[PBEsol on HSE06 geometries] monoclinic ZrO2 (P21/c), Hf on Zr's site next to La on Zr's site, charge 0, spin 1/2, about C1 symmetry, nucleus: Zr with 7 O at 2.03 to 2.33 Å, 3.9 Å from the atom with the most spin (remark: a lower, rearranged state exists): C_Q(⁹¹Zr) = 21.6 MHz, net spin within the atom's Voronoi cell = 0.005 electrons